First-principles data

At the DFT-PBEsol level, Ru2NiCu [P4/mmm] shows an elastic constant C13 of 215.0 GPa, an elastic constant C33 of 303.7 GPa, an elastic constant C44 of 157.0 GPa, a Poisson's ratio (Hill average) of 0.340, a longitudinal speed of sound in a polycrystal of 5.923 km/s and a transverse speed of sound in a polycrystal of 2.917 km/s.

According to DFT-PBEsol, CdZn3Se2Te2 [R3m] has an elastic constant C13 of 33.29 GPa, an elastic constant C33 of 97.07 GPa, an elastic constant C44 of 18.92 GPa, a Poisson's ratio (Hill average) of 0.318, a longitudinal speed of sound in a polycrystal of 3.828 km/s and a transverse speed of sound in a polycrystal of 1.979 km/s.

At the DFT-PBEsol level, ZnAg2Sr [R-3m] shows an elastic constant C13 of 23.57 GPa, an elastic constant C33 of 57.89 GPa, an elastic constant C44 of 15.25 GPa, a Poisson's ratio (Hill average) of 0.305, a longitudinal speed of sound in a polycrystal of 3.377 km/s and a transverse speed of sound in a polycrystal of 1.788 km/s.

At the DFT-PBEsol level, PdBaP [P-6m2] shows an elastic constant C13 of 42.14 GPa, an elastic constant C33 of 109.3 GPa, an elastic constant C44 of 28.22 GPa, a Poisson's ratio (Hill average) of 0.337, a longitudinal speed of sound in a polycrystal of 4.200 km/s and a transverse speed of sound in a polycrystal of 2.082 km/s.

At the DFT-r2SCAN level, YGe2TaO8 [I-4m2] shows an elastic constant C13 of 135.4 GPa, an elastic constant C33 of 462.9 GPa, an elastic constant C44 of 83.35 GPa, a median energy of the optical transitions of 8.993 eV and a Poisson's ratio (Hill average) of 0.312.

At the DFT-PBEsol level, ZrHfC [P3m1] shows an elastic constant C13 of 56.76 GPa, an elastic constant C33 of 242.6 GPa, an elastic constant C44 of 26.06 GPa, a Poisson's ratio (Hill average) of 0.298, a longitudinal speed of sound in a polycrystal of 4.750 km/s and a transverse speed of sound in a polycrystal of 2.548 km/s.

According to DFT-PBEsol, Ti2CrZn [P4/mmm] has an elastic constant C13 of 111.1 GPa, an elastic constant C33 of 173.6 GPa, an elastic constant C44 of 31.63 GPa, a Poisson's ratio (Hill average) of 0.360, a longitudinal speed of sound in a polycrystal of 5.710 km/s and a transverse speed of sound in a polycrystal of 2.673 km/s.

According to DFT-PBEsol, AgNa2Cl3 [I4/mmm] has an elastic constant C13 of 20.92 GPa, an elastic constant C33 of 64.72 GPa, an elastic constant C44 of 10.13 GPa, a Poisson's ratio (Hill average) of 0.327, a longitudinal speed of sound in a polycrystal of 3.951 km/s and a transverse speed of sound in a polycrystal of 2.005 km/s.